According to ωB97M-V/SMD//B3LYP-D4, the aqueous wet-etch step in which water, with help from H₃PO₄, breaks the Si-O bond of the low-k OSG model Si(OSiH₃)₂(CH₃)-OSiH₃ (3 added explicit waters, c(etchant) = 1 mol/L, along the associative path) (remark: this method missed its lab check; the change with temperature is unreliable) has a Δ‡G at 80 °C (greatest increase from the reactants or any preceding local minimum) of 117.5 kJ/mol, a log10 of the pseudo-first-order Eyring rate constant per bond in s⁻¹ at 80 °C and 1 mol/L etchant of -4.5, a Δ‡G at 160 °C (greatest increase from the reactants or any preceding local minimum) of 134.6 kJ/mol and a log10 of the pseudo-first-order Eyring rate constant per bond in s⁻¹ at 160 °C and 1 mol/L etchant of -3.3.